MnWSi2 (Amm2)
functional: DFT (PBE)
remark: doubtful: it includes the strain energy of another functional's geometry
energy of formation: 0.00 eV/atom

Sn₂NiAg₅ (Pmm2)
functional: DFT (r2SCAN)
remark: doubtful: it includes the strain energy of another functional's geometry
energy of formation: 0.09 eV/atom